{"compound": "hexagonal ScMnGe", "space_group": "P6̄2m", "method": "DFT (PBEsol)", "formation energy [eV/atom]": -0.6}